First-principles data

Calculations on SnGeS2 [P4/mmm] with DFT-r2SCAN yield an atomic volume of 22.1 Å³/atom. Calculations on Cd2 O8 Pd2 Pt1 [C2/m, #12] with SG4 yield a calculated energy band gap of 1.03 eV. Calculations on HfSn4Se10 [P-3m1] (+1% biaxial strain in the (0001) plane) with rev-vdW-DF2 yield a calculated energy band gap of 0.31 eV. Calculations on RbKBrI [P4/mmm] with DFT (LDA) yield a directionally averaged hole effective mass (harmonic mean) of 1.070 m0, a VRH shear modulus G of 7.82 GPa, a VRH Young's modulus of 20.28 GPa, an elastic modulus C11 of 27.84 GPa and an elastic modulus C12 of 19.38 GPa. With DFT-PBEsol, we obtain for Co1 Mn3 Si4 Y2 [P4̄m2, #115] an atomic volume of 14.9 Å³/atom. With DFT-r2SCAN, we obtain for Ag1 Sc1 Se2 [P3̄m1, #164] a calculated direct gap E_g,dir of 1.506 eV. Calculations on K3 Se4 Ta1 [I4̄2m, #121] with DFT-PBEsol (remark: without LO-TO splitting) yield a highest-frequency Γ mode without LO–TO splitting of 275 cm⁻¹. Calculations on Ni1 Re1 Sn1 [P4/nmm, #129] with PBEsol+DMFT yield a maximum long-time d-shell magnetic moment in the paramagnetic phase of 0.058 μB, a max. instantaneous d moment of 1.020 μB and a ratio of the quasiparticle effective mass to the band mass of 1.080. Calculations on Al1 Cu3 Te4 [I4̄2m, #121] (uniaxial strain ε = +1% along [001]) with DFT-r2SCAN yield an atomic volume of 26.2 Å³/atom. Calculations on AgFeClBr3 [P1] with DFT-HSE06 yield a magnetic moment per atom of 0.00 μ_B/atom. Calculations on B1 Mg3 N3 [P4/mmm, #123] (biaxially strained by +0.75% in the (100) plane) with SOGGA11 (remark: without LO-TO splitting) yield a highest-frequency Γ mode without LO–TO splitting of 1734 cm⁻¹. Calculations on Ge1 S1 Sb4 Te6 [P3̄m1, #164] with rev-vdW-DF2 yield an atomic volume of 30.4 Å³/atom. With DD-RSH-CAM, we obtain for C₁₃H₁₆Ru [P1̄, #2] a calculated direct gap E_g,dir of 5.624 eV. With DFT-HSE06, we obtain for Fe1 Ni1 Pd2 [P4/mmm, #123] (biaxially strained by +2% in the (001) plane) a calculated energy band gap of 0.00 eV. With DFT-PBEsol, we obtain for Al4 Co1 Pd3 Sr2 [P4̄m2, #115] a calculated energy band gap of 0.00 eV. Calculations on WNbSi3C5 [P3m1] with PET-OMat-S (machine-learned potential) yield an elastic modulus C44 of 63.43 GPa, a ν_VRH of 0.301, a polycrystalline longitudinal sound velocity of 7.269 km s⁻¹, a polycrystalline transverse sound velocity of 3.877 km s⁻¹ and an elastic-constant Debye temperature T_D of 567.1 K.